an O dangling bond (backed by one Si) with F in place of the O near the interface of SiO2 on the polar faces of 4H-SiC, 3.3 Å into the amorphous SiO2 from interface 1, the Si face, (0001), of 4H-SiC against SiO2 by r2SCAN (remark: one site in one model; shallow levels aren't counted) → stable charge across the gap of 4H-SiC 0.00 e